r2SCAN on r2SCAN+rVV10 geometries gives a free-standing (111) film of 6 cation layers cut from polar orthorhombic (Pca21) ZrO2 (polar axis c, with 1 × (OH⁻ added on the positive face and H⁺ added on the negative face), doped with 2 Y for Zr and 1 O vacancy per 46 Å² cell, dopants in the outermost cation layer at the polarization's positive face) (remark: not checked against measurements; includes a lasting rearrangement of the host) a solution energy E_sol with respect to C-type Y2O3 and monoclinic ZrO2 of -0.776 eV per Y.